First-principles data

[GGA-PBE] SiGeO4(100) surface (No. 4), 4.4 Å thick film: surface energy = 0.42 J/m2
[r²SCAN] GaAlS3 (C2/m), (100) surface, 15.1 Å film (remark: doubtful: it includes the strain energy of another functional's geometry): surface energy = 0.13 J/m2
[SevenNet-l3i5 (machine-learned potential)] TaAl(110) surface (No. 123), 9.9 Å thick film: surface energy = 2.02 J/m2
[PET-MAD-S 1.6 (machine-learned potential)] InGaS3 (R32), (10-10) surface, 7.4 Å film: surface energy = 0.04 J/m2
[GGA-PBE] HfTiGeSi3(100) surface (No. 5), 6.4 Å thick film (remark: doubtful: it includes the strain energy of another functional's geometry): surface energy = 1.66 J/m2
[PET-MAD-S 1.6 (machine-learned potential)] Zn3SeTe2(11-20) surface (No. 156), 6.3 Å thick film: surface energy = 0.38 J/m2
[GGA-PBE] WMoSi4(100) surface (No. 12), 3.9 Å thick film (remark: doubtful: it includes the strain energy of another functional's geometry): surface energy = 2.41 J/m2
[GGA-PBE] TaW2(001) surface (No. 69), 6.8 Å thick film (remark: doubtful: it includes the strain energy of another functional's geometry): surface energy = 3.44 J/m2
[GGA-PBEsol] TiPdSi2(100) surface (No. 31), 3.9 Å thick film: surface energy = 1.47 J/m2
[GGA-PBEsol] monoclinic ZrO2(001) surface (No. 14), 5.2 Å thick film: surface energy = 1.33 J/m2 [experiment: ZrO2 (monoclinic, P21/c): mean surface energy = 2.9 J/m² (surface enthalpy, hydrated surface, averaged over facets, calorimetry on nanoparticles)]
[GGA-PBE] MgSn(100) surface (No. 59), 10.6 Å thick film (remark: doubtful: it includes the strain energy of another functional's geometry): surface energy = 0.51 J/m2
[LDA] cubic SrF2(311) surface, 5.3 Å thick film (remark: doubtful: it includes the strain energy of another functional's geometry): surface energy = 1.02 J/m2 [experiment: SrF2 (fluorite, Fm-3m): surface energy = 0.356 J/m² (controlled cleavage)]
[r2SCAN+D3(BJ)-ATM] InScN2(010) surface (No. 8), 8.9 Å thick film (remark: doubtful: it includes the strain energy of another functional's geometry): surface energy = 1.76 J/m2
[r²SCAN] Na2PdC2 (P-3m1), (11-20) surface, 4.5 Å film: surface energy = 0.47 J/m2
[optB88-vdW] bcc Mo(001) surface, 12.6 Å thick film (remark: doubtful: it includes the strain energy of another functional's geometry): surface energy = 3.31 J/m2 [experiment: Mo (Im-3m): mean surface energy = 2.6 J/m²]
[GGA-PBEsol] Nb3MoCN2 (I4mm), (100) surface, 6.5 Å film: surface energy = 1.80 J/m2
[LDA] InBNSb(11-20) surface (No. 160), 5.4 Å thick film (remark: doubtful: it includes the strain energy of another functional's geometry): surface energy = 0.84 J/m2
[vdW-DF-C09] Mg3ZnO4(11-20) surface (No. 166), 7.5 Å thick film (remark: doubtful: it includes the strain energy of another functional's geometry): surface energy = 2.55 J/m2
[r²SCAN] Pb6SeS5 (C2/m), (010) surface, 12.8 Å film (remark: doubtful: it includes the strain energy of another functional's geometry): surface energy = 0.37 J/m2
[SCAN] RbNaLi2O2(100) surface (No. 31), 5.2 Å thick film (remark: doubtful: it includes the strain energy of another functional's geometry): surface energy = 0.49 J/m2
[GGA-PBEsol] FeIr3 (Pm-3m), (111) surface, 8.7 Å film (remark: doubtful): surface energy = 2.76 J/m2
[MACE-MPA-0 (machine-learned potential)] CuGaOS(11-20) surface (No. 156), 6.9 Å thick film: surface energy = -0.07 J/m2
[PET-OMat-S (machine-learned potential)] chalcopyrite AgGaTe2(110) surface, 4.5 Å thick film: surface energy = 0.19 J/m2
[GGA-PBE] MnRuP2(010) surface (No. 26), 18.3 Å thick film: surface energy = 2.30 J/m2
[PW91] karrooite (MgTi2O5) (Cmcm), (001) surface, 10.0 Å film (remark: doubtful: it includes the strain energy of another functional's geometry): surface energy = 1.08 J/m2
[MACE-MPA-0+D3(BJ) (machine-learned potential)] Li2O(111) surface (No. 225), 13.4 Å thick film: surface energy = 0.94 J/m2
[LDA] PdNiGeSi(001) surface (No. 11), 12.0 Å thick film (remark: doubtful: it includes the strain energy of another functional's geometry): surface energy = 1.57 J/m2
[LDA (VWN)] fluorite-type NiSi2(111) surface, 15.7 Å thick film (remark: doubtful: it includes the strain energy of another functional's geometry): surface energy = 1.30 J/m2
[MACE-MPA-0 (machine-learned potential)] B20 RuSi(001) surface, 9.5 Å thick film: surface energy = 2.05 J/m2
[MACE-MPA-0 (machine-learned potential)] LaMnFeGe2(100) surface (No. 119), 4.1 Å thick film: surface energy = 1.29 J/m2
[GGA-PBEsol] Pb5SSe2Te2(010) surface (No. 160), 6.6 Å thick film: surface energy = 0.49 J/m2
[EAM (force field)] WPt3 (I4/mmm), (100) surface, 5.9 Å film: surface energy = 2.15 J/m2